interstitial H near the interface of a-SiO2 on a-InGaZnO4 (interface model 2), on the a-SiO2 side, 2.0 Å from interface 2, bonds: 1 O at charge +1, 1 Ga and 1 In at charge -1
functional: HSE06
remark: one site in one model; shallow levels aren't counted
stable charge across the gap of amorphous InGaZnO4: 1 e